monoclinic YCuSe2 (yttrium copper selenide) (C2/m) was studied in PBEsol (remark: doubtful), where its mean electronic relative permittivity equals 10.15 and its long-wavelength refractive index (mean over directions) equals 3.186. Within r2SCAN+rVV10, orthorhombic NiAsSe (Pmn21) is found to have a density of states within about 0.2 eV of the Fermi level of 0.544 states/eV per atom. tetragonal TiV2CN2 (I4mm) was studied in r²SCAN, where its volume equals 9.1 Å³/atom. rhombohedral Ge5SSe2Te2 (R3m) was studied in PBEsol (remark: without LO-TO splitting), where its top optical phonon equals 226 cm-1.